First-principles data

HfS (space group P6_3mc) was studied in PET-MAD-S 1.6 (machine-learned potential), where its average volume per atom equals 20.3 A^3/atom.

Within SevenNet-0 (machine-learned potential), TaNbN2 (space group P-6) is found to have an average volume per atom of 11.7 A^3/atom.